{"compound": "VSn2NbS8 (vanadium tin niobium sulfide)", "space_group": "P2/m", "system": "substitutional chlorine on the sulfur site (site 2 of 4), 1/16 substitution", "method": "r2SCAN+D3(BJ)", "cell length a [Å]": 6.152, "b-axis length [Å]": 3.570, "cell parameter along the c axis [Å]": 11.71, "average bond length at the dopant site (3 nearest neighbors) [Å]": 2.661, "relative change in volume per atom [%]": 1.642}